Simulation summary

1. neutral Ge–Si bond hydrolysis in GeH$_{2}$(SiH$_{3}$)–SiH$_{3}$ (SiGe cluster model) in water, +4 explicit H2O, pure H2O, direct, no adduct: LC-ωPBE-D3(BJ)/SMD//B3LYP-D4 (remark: this method missed its lab check; a structure keeps a stray imaginary mode) Gibbs energy of the first transition state relative to the separated reactants (2 Ge-O bonds form and Ge-Si breaks, 25 °C) 209.0 kJ/mol
2. transfer of one oxygen atom from HCOOH* to the surface, leaving CHOH*, on Ir(211) initially covered with 1.6 EtCp groups/nm², 1.82 nm² of surface per periodic cell: harmonic transition-state theory on r2SCAN+rVV10//rev-vdW-DF2 (remark: the same calculation in rev-vdW-DF2 missed its lab check on clean surfaces' barriers; any barrier to entering the layer is left out) log10 of the reactive sticking coefficient at 300 °C, neglecting site blocking by the layer 0.0
3. porous organosilicate glass (SiCOH) with a CH3:Si ratio of 2:3 (Si$_{27}$C$_{18}$O$_{45}$H$_{54}$ model), reaction Si-CH3 + CH3OH → Si-OCH3 + CH4 of one molecule with one Si-CH3 bond, one site picked for a low-lying TS, d(Si–C) = 1.84 Å, attacked Si bound to 3 O + 1 C, leaving C to 3 H + 1 Si, ∠Si–C–X = 111°, 111°, 112°: transition-state theory on r2SCAN+rVV10 (remark: not checked against measurements; the glass is a bond-switching model; no tunnelling or back reaction) log₁₀ A (pre-exponential factor A in s⁻¹, with zero-point correction, 900 °C) 11.8
4. clean (001) surface of Si$_{0.5}$Ge$_{0.5}$, 2×1-reconstructed, band of the antisymmetric C-H stretch of CH3 bonded to Si (2 modes per cell) at the reacting site after the step SiH3CH3(g) → SiH2CH3* + H* (at the two atoms of one dimer (bare Si and bare Si)), cell covering 2.5 square nanometres: DFT (PBEsol) (remark: not checked against measurements; the product may have lower forms) infrared band strength per cell for out-of-plane polarisation 1.2 km/mol
5. amorphous 1:1:2 indium-gallium-zinc oxide, O atom (bonded to 2 In and 2 Zn; 3.95 Å from the defect) at an O vacancy holding one H (charge -1; as H on metal; the missing O was bonded to 2 In and 2 Zn; nearest metals Zn at 1.7 Å, Zn at 2.0 Å, In at 2.1 Å, In at 2.1 Å and In at 3.1 Å): HSE06 on r2SCAN geometries (remark: such values missed their lab check; a learned potential made the glass; it may ionize in a larger cell; metals trap two of the electrons, and in HSE06 such forms are almost never as stable as charge +1; the sign means little, as η is near 1) ¹⁷O QCC (C_Q) 2.63 MHz
6. Cl elimination from adsorbed Al(CH$_{3}$)$_{2}$Cl to adsorbed Al(CH$_{3}$)$_{2}$ on Al-terminated Al$_{3}$Ta(110) already carrying 8.6 Cl/nm², 1.4 nm² of surface per periodic cell: RPBE//rev-vdW-DF2 (remark: the surface itself rearranges; an adsorbed state may be short-lived; the layer has a lower arrangement that the search missed; the layer rearranges into a higher form than its reference, and a lower one may exist; may include a further rebuilding of the surface; the reactant is unbound in this method, so this means little) activation energy from the adsorbed reactant 0.71 eV
7. Cd adatom on a free-standing 1T-HfSe$_{2}$ monolayer with a nearest-neighbour Se divacancy across the layer, one vacancy in the top and one in the bottom face, as adsorbed: r2SCAN+rVV10 Bader charge of Cd 0.01 e, shortest Cd–Hf distance d$_{min}$ 3.08 angstrom
8. As substitutional at the Mo site of freestanding single-layer 2H-MoS$_{2}$: HSE06 hybrid DFT (remark: a lower bound, as the guest's own compounds aren't counted; not checked against measurements) Mo-rich formation energy for charge state q = 0, with arsenic supplied from solid As 6.15 eV, S-rich formation energy for charge state q = 0, with arsenic supplied from solid As 3.23 eV
9. C (#227), substitutional cobalt dopant (Co$_{\mathrm{C}}$), charge -1, spin 1, about C3v symmetry, nucleus: Co with 4 C at 1.76 Å, part of the defect and with the most spin: PBEsol on HSE06 geometries N↑ − N↓ in the atom's Voronoi cell 1.010 electrons
10. beta-SiC, cobalt substitutional on silicon (Co$_{\mathrm{Si}}$), net magnetization 3 μB (q = 0), 4 μB (q = -1), metastable geometry for q = 0: HSE06 hybrid DFT (remark: the spin is unsure; such values missed their lab check) FWHM at 0 K of the luminescence from electron capture by a centre of charge 0 0.34 eV, spectral width of the emission at T = 0 K (h⁺ capture, initial q = -1) 0.29 eV
11. As$_{2}$Se$_{3}$ in non-crystalline form, reaction As-Se + NH3 → As-NH2 + H-Se of one molecule with one As-Se bond, in the final state of the reaction at As in 3-fold Se coordination, cleaving a typical 2.5 Å bond to Se that linked 2 As at an angle of 88°: r2SCAN+rVV10 (remark: a learned potential made the glass; the attacked bond doesn't fully break) internuclear distance r between the attacked arsenic and the leaving selenium 2.89 angstrom, d(As–N) between the attacked atom and the N from the molecule 1.84 angstrom, N–H distance (N from the molecule, H the transferred atom) 2.89 angstrom, internuclear distance r from the migrating H to the leaving-group Se 1.50 angstrom
12. rutile GeO$_{2}$ (#136), tungsten substitutional on germanium (W$_{\mathrm{Ge}}$), charge +1, spin 1/2, about D2h symmetry, nucleus: O with 3 Ge at 1.85 to 1.92 Å, 4.51 Å from the atom with the most spin, mean of 4 alike: HSE06 hybrid DFT principal component of A(¹⁷O) with the smallest absolute value -0.86 MHz, principal component of A(¹⁷O) with the second-largest magnitude -0.87 MHz, largest-magnitude principal value of the ¹⁷O hyperfine tensor -2.40 MHz, core spin-polarisation contribution to A$_{iso}$(¹⁷O) 0.29 MHz